tetragonal ordered Ba₀.₅Ca₀.₅TiO₃ (space group P4mm) by SevenNet-0+D3(BJ) (machine-learned potential) => volume 12.3 Å³ per atom
alpha-NiMoO4 (space group C2/m) by PBE+U => volume 12.6 Å³ per atom